DFT results

IrPtNi$_{2}$Si$_{4}$ [#6] was studied in r²SCAN, where its volume equals 13 Å³/atom.
A two-dimensional (2D) nanosheet of GaSe (gallium monoselenide) was studied in LDA, where its formation energy equals -0.5 eV/atom.
Within GGA-PBEsol, Ag [Fm-3m] is found to have a bulk modulus of 120 GPa. Measurements on it find a bulk modulus of 103.6 GPa (fcc, 298 K).
CoCuAl$_{2}$ [#123] was studied in GGA-PBE, where its density equals 5.861 g/cm³, its mean distance to the nearest neighbour equals 2.505 Å, its lattice constant a equals 2.884 Å, its lattice constant c equals 6.009 Å and its mean distance from the Cu site to its 8 nearest neighbours equals 2.594 Å.